At the HSE06 hybrid DFT level, interstitial O near the orthorhombic HfO$_{2}$(100)/amorphous SiO$_{2}$ interface (0.1 Å into the orthorhombic HfO2 from interface 1, bonded to 4 Hf at charge +1, bonded to 3 Hf at charge -2) (remark: one site in one model; its depth differs with its charge) shows a net spin moment (charge state -1) of 1 μB, a length of the O atom's shortest bond, to Hf (charge state -1) of 2.042 Å, an intrinsic atomic orbital (IAO) charge of the O atom (charge state -1) of -0.56 e and a largest Hirshfeld spin of one atom, on O (charge state -1) of 0.47 μB.

According to r2SCAN meta-GGA, La at the Cu(111)/TiN(111) coincidence interface with N-terminated TiN (solute at its lowest-energy site, one per 0.66 nm², with TiN strained -2.4% and -2.4% to fit a 4:3 surface-cell match at 30° rotation) (remark: an idealized interface, with no sites tried inside the TiN; the two sides sheared, so it depends on the coverage) has a shortest La-N distance from the solute of 2.34 Å, a shortest La-Cu distance from the solute of 2.64 Å, a shortest La-Ti distance from the solute of 3.18 Å, a Bader charge of the La solute of 1.44 e and a Voronoi volume of the La solute of 13.1 Å³.

According to ωB97M-V/SMD//B3LYP-D4, the second intermediate in the aqueous cleavage of the Si-O bond of SiF3-OAl(OH)2(H2O) (a cluster model of a silicate of Al) by water (3 further explicit waters, in pure water, associative path; at this point: adduct) has a Si-O Wiberg bond order (bond to the leaving group) of 0.47, an intrinsic atomic orbital charge on the central Si of 2.03 e and an intrinsic atomic orbital charge on the leaving O of -0.88 e.

According to GGA-PBEsol, F atoms dispersed at random in the lattice interstices of Al$_{3}$Sc (scandium trialuminide) (Pm$\bar{3}$m, No. 221) (defect-to-lattice-site ratio 12.0:100) (remark: the interstitials may not be on their most stable site; not fully relaxed) has a density of 3.04 g/cm³ and a volume change from the perfect crystal with as many sites (uncertain by 0.5 points or more) of 9.0 %.

According to ωB97M-V//ωB97X-D3(BJ), the gas-phase dissociative ionization e⁻ + NbF4(OtBu) → NbF4 + OtBu⁺ (rearranged) + 2 e⁻ (remark: not checked against measurements) has a thermochemical threshold energy at 0 K of 9.85 eV.

At the RPBE level, an isolated manganese adatom on the (0001) surface of titanium subjected to 3% tensile biaxial strain (remark: not checked against measurements; functionals disagree on its spin) shows a barrier for exchange with a surface atom of 0.938 eV.

According to r²SCAN with a full core hole, an O atom (neighbours Ga at 1.86 Å (which has 5 O), In at 2.10 Å (5 O), In at 2.10 Å (5 O); 2.57 Å from the defect) at an O vacancy (charge 0; the missing O was bonded to 3 In and 1 Zn; nearest metals In at 1.4 Å, In at 2.0 Å, In at 2.7 Å, Zn at 2.7 Å and Ga at 3.1 Å) in amorphous InGaZnO4 (cooled at 3 K/ps) (1 eV broadening, energy scale calibrated to ZnO's measured peak) (remark: not checked against measurements; a learned potential made the glass; it may ionize in a larger cell) has a peak cross-section of the O K-edge absorption (1st of 3 peaks) of 0.68 Mb, a peak cross-section of the O K-edge absorption (2nd of 3 peaks) of 0.78 Mb and a peak cross-section of the O K-edge absorption (3rd of 3 peaks) of 0.75 Mb.

According to RPBE//rev-vdW-DF2, the reaction CH3CH(CH3)OH* → CH3CH(CH2)OH* + H* on Ir(111) precovered with 3.1 acac per nm² (1.61 nm² cell, acac: acetylacetonate) (remark: the layer has a lower arrangement that the search missed; the layer rearranges into a higher form than its reference, and a lower one may exist; the search may have missed a lower arrangement of the layer; it binds differently on the clean surface; the clean surface's cell may differ in width) has an energy of the transition state less that on the clean surface, both relative to the gas of 1.89 eV.

According to HSE06 hybrid DFT, B incorporated on the O sublattice (BO) in zircon (ZrSiO$_{4}$) (remark: a charge may not be stable) has an emission width at 300 K (hole capture at charge +2) of 0.95 eV.

According to PBEsol on HSE06 geometries, the F-Ca pair (FO–CaAl) in sapphire (aluminum oxide) (charge +2, spin 1, about C1 symmetry, nucleus: Ca with 1 F at 2.10 Å and 5 O at 2.14 to 2.28 Å, part of the defect, 4.06 Å from the atom with the most spin) (remark: the sign means little, as η is near 1) has a quadrupole coupling eQVzz/h of ⁴³Ca of 1.75 MHz.

According to r2SCAN meta-GGA, interstitial Na (Na$_{\mathrm{i}}$) diffusion in IrSi (iridium monosilicide) (Pnma, No. 62) (cell setting with b < a < c) has a Bader charge of Na (at the transition state) of 0.71 e, a magnetic moment of Na (at the transition state) of 0 μB, a relaxation volume (at the transition state) of 18.3 Å³, a shortest Na-Si distance (at the transition state) of 2.37 Å and a shortest Na-Ir distance (at the transition state) of 2.44 Å.

According to RPBE on r²SCAN geometries, Be diffusion by exchange with a vacancy in RuSi (ruthenium monosilicide) (Pm$\bar{3}$m, No. 221) (substitutional on the Si site, paired with V_Si) (remark: the same calculation in r2SCAN missed its lab check; may not be converged with the cell's size) has an activation energy of diffusion at a fixed vacancy concentration of 2.09 eV.

According to HSE06 ΔSCF on r²SCAN+rVV10 geometries, a surface Hf atom (bonded to 5 O and H, and to C of the adsorbate; 0.8 Å below the adsorbate-free surface's top heavy atom) beside intact adsorbed AlEt3 on bare monoclinic HfO2(001) (coverage 0.95 per nm²) (remark: its lab check passed, but had no case like this; the surface is metastable, as it has a lower form; its calibration, in a metal, may not carry over; at best metastable, as a reacted form is lower; less sure for a transition metal in a compound) has a core-level Hf 4f7/2 binding energy (from the vacuum level of the adsorbate-free surface, calibrated to one measured line) of 22.20 eV.

According to r2SCAN meta-GGA, an additional molybdenum atom in the amorphous TaC matrix (largest interstitial voids as initial sites, relaxed, arithmetic mean over sites) (remark: not checked against measurements; a learned potential made the glass; an estimate, as the glass settled further at some sites; the glass settled further at some sites) has a solution energy (against bulk Mo) of -0.24 eV.

According to r2SCAN meta-GGA, a Ga atom (bonded to 4 O; 2.67 Å from the defect) at interstitial H (charge +1; as a hydroxyl; nearest metals Ga at 2.3 Å, Ga at 2.4 Å, Ga at 2.7 Å, Ga at 2.8 Å and In at 2.9 Å) in amorphous In-Ga-O with In:Ga = 1:1 (remark: such values missed their lab check; a learned potential made the glass) has a quadrupole coupling C_Q of ⁷¹Ga of -22.0 MHz and a field-gradient asymmetry η of 0.28.

According to r²SCAN+rVV10, layered hexagonal (held flat) Al0.67Sc0.33N with Mg on 8.33% of the cation sites and Si on 8.33% of the cation sites (stress-free, one quasi-random Al24Sc16Si4Mg4N48 cell) has a mean Bader charge of Al of 2.51 e, a mean Bader charge of Sc of 1.88 e, a mean Bader charge of Si of 3.10 e, a mean Bader charge of Mg of 1.70 e and a mean Bader charge of N of -2.28 e.